Calculated properties

Within r2SCAN-L, Sc3Au2Al4 [C2/m] (remark: doubtful: it includes the strain energy of another functional's geometry) is found to have a formation energy of -0.63 eV per atom.
Ru substituting for Co (next to 8 Co) in Fe3Co5 [R-3m] (1 in 20) was studied in GGA-PBEsol, where its substitution energy equals 0.65 eV.
In_Pb in Pb2Bi2Se5 [P-3m1] (1 of 8 replaced) was studied in r2SCAN+rVV10, where its lattice constant a equals 4.222 Å, its lattice constant c equals 16.79 Å, its mean distance from the doped site to its 6 nearest neighbours equals 2.934 Å and its change in volume per atom equals -0.745 %.
A (100) slab of tetragonal rutile VO2 (9.1-Å-thick slab) was studied in r²SCAN, where its surface energy equals 0.75 J/m².
W3Ru [Pm-3n] was studied in GGA-PBEsol, where its density of states within about 0.4 eV of the Fermi level equals 0.943 states/eV per atom.
Within GGA-PBEsol, a (11-20) slab of CuPt-ordered GaP0.5As0.5 [R3m] (3.9-Å-thick slab) is found to have a surface energy of 0.61 J/m².
Within r2SCAN+SOC, Sc_Y in Y2Rh2In [C2/m] (1 of 12 replaced) (remark: doubtful: it includes the strain energy of another functional's geometry) is found to have a substitution energy of 0.21 eV.
NbMo5 [C2/m] was studied in r2SCAN+SOC, where its density of states within about 0.4 eV of the Fermi level equals 0.542 states/eV per atom.